Relaxed structures from a DFT study of gaseous AsCl2(NiPr2); name: dichloro(diisopropylamino)arsine

They can include metastable forms and fragments. An ion may have rearranged or come apart. Learned potentials proposed many of the starting structures.

The neutral form of AsCl2(NiPr2) (1 As, 6 C, 2 Cl, 14 H and 1 N atoms, singlet), relaxed in ωB97X-D3(BJ):
24
pbc="F F F"
As -2.328 -0.37 -0.275
Cl -3.068 1.688 -0.48
Cl -3.032 -0.63 1.784
C 0.599 2.083 0.383
C -0.132 0.908 1.035
C 0.698 0.225 2.123
N -0.601 -0.063 0.037
C 0.38 -0.753 -0.819
C 0.247 -0.339 -2.287
C 0.313 -2.272 -0.641
H 0.873 2.83 1.145
H -0.045 2.569 -0.364
H 1.53 1.762 -0.113
H -1.038 1.308 1.513
H 1.628 -0.206 1.716
H 0.983 0.951 2.9
H 0.118 -0.582 2.595
H 1.367 -0.421 -0.466
H 0.308 0.755 -2.39
H 1.042 -0.795 -2.899
H -0.721 -0.666 -2.703
H 0.428 -2.542 0.419
H -0.655 -2.669 -0.992
H 1.105 -2.771 -1.221

The cation of AsCl2(NiPr2) (1 As, 6 C, 2 Cl, 14 H and 1 N atoms, charge +1, doublet), relaxed in ωB97X-D3(BJ):
24
pbc="F F F"
As -2.38 0.688 -0.299
Cl -1.991 2.784 -0.344
Cl -2.94 0.434 1.743
C 1.467 1.601 0.48
C 0.285 0.83 1.088
C 0.725 -0.249 2.09
N -0.506 0.22 0.025
C 0.067 -0.78 -0.867
C 0.027 -0.246 -2.307
C -0.707 -2.097 -0.702
H 1.99 2.115 1.3
H 1.122 2.359 -0.236
H 2.187 0.932 -0.013
H -0.38 1.54 1.598
H 1.422 -0.971 1.64
H 1.246 0.253 2.918
H -0.14 -0.786 2.503
H 1.111 -0.931 -0.563
H 0.562 0.71 -2.396
H 0.516 -0.98 -2.964
H -1.006 -0.116 -2.669
H -0.69 -2.446 0.34
H -1.754 -2.002 -1.032
H -0.231 -2.862 -1.333

The anion of AsCl2(NiPr2) (1 As, 6 C, 2 Cl, 14 H and 1 N atoms, charge -1, doublet), relaxed in ωB97X-D3(BJ):
24
pbc="F F F"
As -2.1 -0.916 0.794
Cl -3.503 0.569 -0.689
Cl -1.068 -1.886 2.891
C -0.102 2.256 -0.158
C -0.159 1.123 0.874
C 1.137 0.997 1.684
N -0.554 -0.146 0.272
C 0.312 -0.759 -0.731
C -0.384 -0.865 -2.093
C 0.851 -2.117 -0.265
H 0.114 3.221 0.332
H -1.067 2.327 -0.681
H 0.691 2.079 -0.905
H -0.964 1.373 1.586
H 1.995 0.755 1.034
H 1.369 1.946 2.199
H 1.028 0.199 2.433
H 1.178 -0.086 -0.854
H -0.745 0.121 -2.421
H 0.301 -1.277 -2.855
H -1.265 -1.523 -2.024
H 1.362 -2.02 0.704
H 0.023 -2.83 -0.119
H 1.549 -2.541 -1.008

The neutral form of AsCl(NiPr2) (1 As, 6 C, 1 Cl, 14 H and 1 N atoms, doublet), relaxed in ωB97X-D3(BJ):
23
pbc="F F F"
As -2.138 -1.305 -0.323
Cl -2.403 -2.065 1.734
C -0.551 2.175 0.516
C -0.677 0.737 1.026
C 0.405 0.387 2.05
N -0.726 -0.218 -0.092
C 0.48 -0.404 -0.917
C 0.152 -0.269 -2.406
C 1.185 -1.728 -0.612
H 0.408 2.341 -0.002
H -1.365 2.408 -0.187
H -0.6 2.886 1.356
H -1.65 0.65 1.534
H 1.415 0.467 1.618
H 0.262 -0.637 2.425
H 0.355 1.079 2.905
H 1.163 0.418 -0.653
H -0.535 -1.069 -2.732
H -0.327 0.7 -2.613
H 1.065 -0.349 -3.017
H 1.423 -1.811 0.458
H 2.121 -1.816 -1.187
H 0.537 -2.578 -0.881

The cation of AsCl(NiPr2) (1 As, 6 C, 1 Cl, 14 H and 1 N atoms, charge +1, singlet), relaxed in ωB97X-D3(BJ):
23
pbc="F F F"
As -1.885 -1.569 -0.237
Cl -3.327 -1.159 1.236
C -0.645 2.042 0.481
C -0.625 0.655 1.123
C 0.556 0.429 2.066
N -0.652 -0.397 0.066
C 0.533 -0.464 -0.866
C 0.098 -0.211 -2.309
C 1.284 -1.782 -0.683
H 0.271 2.254 -0.09
H -1.514 2.162 -0.183
H -0.72 2.797 1.277
H -1.55 0.529 1.696
H 1.526 0.572 1.567
H 0.528 -0.578 2.508
H 0.497 1.161 2.885
H 1.183 0.36 -0.547
H -0.524 -1.036 -2.697
H -0.466 0.729 -2.397
H 0.985 -0.143 -2.955
H 1.56 -1.943 0.369
H 2.205 -1.767 -1.283
H 0.682 -2.641 -1.027

The anion of AsCl(NiPr2) (1 As, 6 C, 1 Cl, 14 H and 1 N atoms, charge -1, singlet), relaxed in ωB97X-D3(BJ):
23
pbc="F F F"
As -2.235 -1.315 -0.106
Cl -1.543 -2.839 1.594
C -0.438 2.257 0.431
C -0.692 0.843 0.975
C 0.336 0.457 2.049
N -0.814 -0.146 -0.095
C 0.404 -0.406 -0.873
C 0.13 -0.246 -2.372
C 1.034 -1.772 -0.576
H 0.538 2.332 -0.079
H -1.223 2.529 -0.292
H -0.441 2.999 1.249
H -1.682 0.848 1.458
H 1.364 0.449 1.644
H 0.106 -0.547 2.435
H 0.315 1.175 2.887
H 1.145 0.364 -0.594
H -0.644 -0.97 -2.674
H -0.245 0.768 -2.588
H 1.041 -0.424 -2.971
H 1.263 -1.878 0.494
H 1.962 -1.909 -1.159
H 0.322 -2.571 -0.835
